We ran binary-encounter-Bethe (BEB) theory on Hartree-Fock orbitals with an ωB97M-V threshold on gaseous SiH3(CH2tBu) (name: (neopentyl)silane) (remark: this method missed its lab check) and found that its maximum total EI cross section is 17.3 Å².